DFT results

## W(100) with one W atom 3.1 Å below the surface replaced by Sn
rev-vdW-DF2 results
perpendicular height of tin measured from the outermost atoms of the clean surface: -3.07 angstrom
displacement Δr of Sn from its nominal lattice site: 0.01 angstrom
closest tin–tungsten contact distance: 2.78 angstrom
net Bader charge of Sn: 0.05 e
maximum atomic displacement d_max in the host: 0.09 angstrom

## substitutional Sn at a top-layer Si site of the Si-terminated IrSi(011) surface, crystal axes b, a, c in order of increasing length
rev-vdW-DF2 results
perpendicular height of tin measured from the outermost atoms of the clean surface: 0.68 angstrom
displacement Δr of Sn from its nominal lattice site: 0.69 angstrom
closest tin–iridium contact distance: 2.72 angstrom
closest tin–silicon contact distance: 2.93 angstrom
net Bader charge of Sn: 0.60 e
maximum atomic displacement d_max in the host: 0.23 angstrom